Cu2SiF8 [C2/m] by r²SCAN+U+rVV10 → volume 11.5 Å³/atom
GeSi7Ta4 [No. 180] by DFT-r2SCAN → volume 14.6 Å³/atom